compound; space group; theory; result
Li₄LaCu₃F₁₂; Im3̄; r2SCAN+U; "mean Bader basin volume (Li) 2.7 Å³; mean Bader basin volume (La) 16.2 Å³; mean Bader basin volume (Cu) 11.0 Å³; mean Bader basin volume (F) 12.1 Å³"
In₆Sn; R3̄; r2SCAN; states at the Fermi level 0.43 per eV per atom
BiCu2AlS4; I-42m; r2SCAN; "shear modulus 8.4 GPa; Young's modulus 24.2 GPa; Poisson ratio 0.44; density 4.85 g/cm³; hydrostatic bulk modulus 72.2 GPa; universal anisotropy index 1.7"
La₅PTe₄; I4/mmm; HSE06; computed band gap 0.00 eV
MnCrNbTe₄; Cm; r2SCAN; "bulk over shear modulus 1.67; longitudinal sound speed 3.48 km/s; transverse sound speed 2.01 km/s; mean sound speed 2.23 km/s; Debye temperature 226 K; minimum lattice thermal conductivity 0.48 W/(m K)"
Cu₂VTe₃; C2/m; r2SCAN; volume 23.2 Å³ per atom
Mg2RhGa6; P-3m1; r2SCAN; "mean Bader basin volume (Mg) 6.8 Å³; mean Bader basin volume (Rh) 25.7 Å³; mean Bader basin volume (Ga) 19.1 Å³"
C₁₄H₁₈Br₂I₂N₂; P1̄; r2SCAN+rVV10; bulk modulus 10 GPa